Simulation summary

P on In's site near the interface of Al2O3 on In-terminated InP(001), 0.9 Å into the InP from interface 1, the upper cation-terminated (001) face of InP against Al2O3, at a site bonded to 3 O + 2 P | HSE06 (remark: one site in one model; a charge may be bound only by the small cell; this method missed its lab check) | effective correlation energy U (charge -1) 0.42 eV
otherwise clean Si(001)-2×1 with an in-plane strain of −1.5%, reaction SiH2* → SiH* + H* (decomposition of an adsorbed fragment; the group's H moves to a surface Si atom that is two bonds from its site) bridging the two atoms of one dimer (Si and Si), 2.29 nm² cell | r2SCAN+rVV10 (remark: this method missed its lab check on barriers; the path was followed in a higher electronic state) | activation barrier 1.08 eV | reverse barrier 0.99 eV
α-cristobalite SiO2(101) with 4.9 F per nm², ligand transfer F* + AlCl2(CH3) → Cl* + AlFCl(CH3), which hands Cl to a top Si atom (originally bonded to 3 O and 1 F), 1.63 nm² cell | ωB97M-V//r2SCAN+rVV10 with a CCSD(T) cluster correction (remark: r2SCAN+rVV10 missed its lab check on barriers; a higher saddle may lie on the way) | activation barrier (from the adsorbed state) 0.98 eV | transition-state energy (relative to the separated reactants) 0.34 eV | reverse barrier (from the adsorbed products) 0.29 eV | overall barrier (largest rise from any state to a later one, desorption included) 0.98 eV
Rh (Fm-3m), Rh divacancy | r2SCAN (remark: this method missed its lab check on diffusion in compounds, but not in pure metals) | formation energy 3.57 eV
the gas-phase reaction Rh2Cl2(CO)4 → Rh2Cl2(CO)3 + CO | a collision-limit estimate on PBE0-D3(BJ) with Lindemann falloff (remark: not checked against measurements) | log10 of an upper bound on the rate constant in s⁻¹ (300 °C, in 100 Pa of N2) -1.2
amorphous Al2O3 with 7.2 OH groups/nm², C atom (bonded to H and 2 C; C-C 1.41 Å; one of 3 alike) of intact adsorbed MgCp2, coverage 0.90 per nm² | PBEsol ΔSCF on r2SCAN+rVV10 geometries (remark: not checked against measurements; one small patch, and a learned potential made the glass; the surface is metastable, as it has a lower form; partly dissociated, with a bond stretched by over 18%; a bond of the surface opens) | core-level C 1s binding-energy shift (relative to C bonded to H, 2 C and Mg in gaseous MgCp2) -2.14 eV
loss of N2⁺ from gaseous Rh(CO)(N2)⁺ to leave neutral Rh(CO) | ωB97M-V//ωB97X-D3(BJ) (remark: not checked against measurements) | dissociation energy at 0 K 9.15 eV
dissociative electron capture by gaseous GeH3Br to give GeH3 + Br⁻ | PBE0-D3(BJ)//ωB97X-D3(BJ) (remark: not checked against measurements) | thermochemical threshold energy at 0 K 0.24 eV
AlN, gold atom occupying an aluminum lattice site, charge +1, 3 unpaired electrons | r2SCAN | displacement of Au from the lattice site 0.01 Å
Ru(0001) (clean), band of the antisymmetric C-H stretch of CH3 bonded to Ru and Si (2 modes per cell) at the reacting site before the step Cl* + SiMe3* → SiMe3Cl (earlier: SiMe3Cl dissociates at its bond to Cl), 1.0 nm² cell | r2SCAN+rVV10 | mean length of the stretching bonds 1.094 Å | Cartesian force constant between the bond's two atoms (along the bond) 30.3 eV/Å²
adsorbate-free Si(001)-(2×1), reaction Al (second layer) + Si (top layer) → Al (top layer) + Si (second layer) (direct exchange between the top two layers; the two bonded atoms swap places directly, with no adatom or vacancy to help), 2.36 nm² cell | RPBE//r2SCAN+rVV10 (remark: not checked against measurements) | reaction energy -0.37 eV | reaction energy (to the product, at the best site found) -0.50 eV
β-Ga2O3 (C2/m), C on O's site next to Ti on Ga's site, in its lowest form at each charge | HSE06 (remark: not checked against measurements) | relaxation volume (charge +1, Fermi level at the valence band top) 5.6 Å³ | relaxation volume (charge +1, Fermi level at the conduction band bottom) 13.0 Å³ | slope of the formation energy with tensile biaxial strain in the (001) plane (charge +1, Fermi level at the valence band top) -228 meV/% | slope of the formation energy with tensile strain under uniaxial stress along [100] (charge +1, Fermi level at the valence band top) -103 meV/%
organosilicate glass (SiCOH) with CH3/Si = 1 (Si22C22O33H66 model), one Ne atom, at one cell's bottleneck, centred 1.28 Å from the nearest atom of the undisturbed glass, closest contact Ne to H 2.22 Å | r2SCAN+rVV10 (remark: not checked against measurements; the glass is a bond-switching model) | barrier to permeation (highest point of the easiest path through the glass, relative to the free gas) 0.21 eV | barrier to diffusion (highest point of the easiest path through the glass, relative to the lowest site) 0.33 eV | zero-point correction to the barrier to permeation 0.02 eV
initially bare W(110), then modified (added F: 3.5 per nm²), recoil ejection of F from the surface, kick along the outward normal to the F atom, which has 2 F-W bonds to the surface and is outermost, 0.85 nm² cell at 0 K | r2SCAN+rVV10 on r2SCAN geometries (remark: the same calculation in r2SCAN missed its lab check on differences between elements' cohesive energies) | frozen-atom removal energy (to take neutral F far away with every atom frozen) 5.34 eV
reaction Ru(C6H6)(chd)* → Ru(cyclo[CCHCHCHCHCH])(chd)* + H* on Al-terminated RuAl(100), chd: 1,3-cyclohexadiene | harmonic transition-state theory on optB88-vdW//rev-vdW-DF2 (remark: the same calculation in rev-vdW-DF2 missed its lab check on barriers; the barrier may be too low, as DFT didn't follow the whole path) | log10 of the forward rate constant in s⁻¹ (200 °C) 6.6 | log10 of the forward rate constant in s⁻¹ (300 °C) 7.5 | log10 of the forward rate constant in s⁻¹ (400 °C) 8.2 | log10 of the backward rate constant in s⁻¹ (300 °C, per site at unit coverages) -12.2 | log10 of the reaction probability per collision from the gas (300 °C) -3.6
beryllium–lead neutral-atom pair in isolation, lowest electronic state found, head-on collision, by centre-of-mass energy | scalar-relativistic MP2 (remark: not checked against measurements; lacks spin-orbit coupling, which matters here) | distance of closest approach (at 1 eV) 1.816 Å | distance of closest approach (at 3 eV) 1.669 Å | distance of closest approach (at 10 eV) 1.426 Å | distance of closest approach (at 30 eV) 1.139 Å | distance of closest approach (at 100 eV) 0.851 Å
C6* chain scission to 2 CCC* over Si-terminated NiSi2(111), chain-C6: a chain of bare carbon atoms | rev-vdW-DF2 (remark: a much lower path may exist) | C-C distance in the transition state (breaking bond) 2.27 Å | magnitude of the transition state's imaginary frequency (rigid slab) 303 cm-1 | net Bader charge on the adsorbate in the transition state -3.87 e | zero-point correction to the forward barrier -0.12 eV
fluorinated monoclinic HfO2(-111), with 18.3 F per nm², C atom (bonded to 3 H and C) of intact adsorbed EtOH, coverage 0.76 per nm² | r2SCAN on r2SCAN+rVV10 geometries (remark: the surface is metastable, as it has a lower form; a bond of the surface opens) | Bader charge of C (ground state) 0.01 e | Bader charge of C (with the core hole, counting its charge) -1.13 e | adsorbate's gain of Bader electrons with the core hole (which overstates the charge transfer) 0.08
4H-SiC (P63mc), P on Si's site next to interstitial C, 4H polytype, charge -1, on the Si site with 4 C at 1.89 to 1.90 Å | r2SCAN | Bader charge of C (one atom 4.4 Å from the defect's centre) -2.74 e | Bader charge of C (one atom 4.5 Å from the defect's centre) -2.75 e
clean monoclinic ZrO2(-111) slab, Cl atom (in Cl3Si; bonded to Si) of reacted SiCl4 (split into Cl3Si (on O and Zr) and Cl (on Zr)), coverage 0.75 per nm² | r2SCAN+rVV10 (remark: other products may be lower) | bond length Cl-Si 2.01 Å | height above the adsorbate-free surface's top heavy atom 3.1 Å
SiO2/Si(001) (model 2), Si atom (bonded to 1 O at 1.61 Å, 1 Cl at 2.26 Å and 2 Si at 2.39 to 2.40 Å; bonded to the added Cl; 1.5 Å into the Si from the interface) at a regular Si-Si bond with added Cl (charge +1; 1.5 Å into the Si from the interface) in a stack | HSE06 ΔSCF (remark: atoms' shifts narrowly missed their lab check; one small model of the interface; the named bond stays whole, and another breaks; the frozen core made Si's shifts 12% too large in test molecules) | core-level Si 2p binding-energy shift (relative to the mean line inside the Si without the defect) 2.55 eV
rutile SnO2 (P4_2/mnm), calcium atom occupying a tin lattice site, charge -2, atom: O with 2 Sn at 1.97 to 1.99 Å and 1 Ca at 2.25 Å, 2.2 Å from the defect | r2SCAN | Bader charge of O (ground state) -1.31 e | change in the Bader charge of O (from the perfect crystal) -0.02 e
reaction Hf(CH3NCH2)(N(CH3)2)3* → Hf(N(CH3)2)3* + CH3NCH2* on Hf/N-terminated HfN(100) | r2SCAN+rVV10//rev-vdW-DF2 (remark: this method puts whole depositions too far uphill; the program warned about an electronic state) | reaction energy (each species adsorbed separately) 0.59 eV
reaction LaCl3(PH3)(g) + e⁻ → LaCl3⁺(g) + PH3(g) + 2e⁻ | CCSD(T)//ωB97X-D3(BJ) (remark: not checked against measurements) | thermochemical threshold energy at 0 K 10.86 eV